Calculated properties

With r2SCAN+rVV10, we obtain for C8H11ClCoN3O5P (C2/m) an in-plane effective electron mass m*$_{e}$,∥ of 15 mₑ, a density of states effective mass for electrons of 8.8 mₑ, a N$_{c}$ at 300 K of 6.5e+20 cm^-3, an E(next same-spin CB) − E(lowest CB) of 0.00 eV, an exchange splitting between the conduction band minima of the two spin channels of 0.39 eV and a hole effective mass of 23 mₑ. With r2SCAN+rVV10, we obtain for Pb2Cu3O2(NO3)2(SeO3)2 (Cmc21) an in-plane effective electron mass m*$_{e}$,∥ of 1.6 mₑ, a density of states effective mass for electrons of 2.5 mₑ, a N$_{c}$ at 300 K of 9.7e+19 cm^-3, an E(next same-spin CB) − E(lowest CB) of 0.00 eV, an exchange splitting between the conduction band minima of the two spin channels of 1.56 eV and a hole effective mass of 13 mₑ.